am-InGaZnO4, In atom (neighbours O at 2.09, 2.12, 2.13 and 2.24 Å; H at 2.12 Å; nearest metal Ga at 3.27 Å; 2.12 Å from the defect) at an O vacancy holding one H (charge 0; as H on metal; the missing O was bonded to 3 In and 1 Zn; nearest metals Zn at 1.8 Å, In at 1.9 Å, In at 2.3 Å, In at 2.3 Å and Ga at 3.5 Å)
functional: HSE06 on r²SCAN geometries
remark: not checked against measurements; a learned potential made the glass; it may ionize in a larger cell; this method's Ga and In couplings were 30 to 70% too small in two measured radicals; the isotropic part lacks core polarization; this form is never the stable one in HSE06
Fermi contact term for ¹¹⁵In: 404 MHz
principal value of A(¹¹⁵In) with the smallest magnitude: 385 MHz
¹¹⁵In hyperfine interaction along the principal axis of second-strongest coupling: 386 MHz
principal value of A(¹¹⁵In) with the largest magnitude: 442 MHz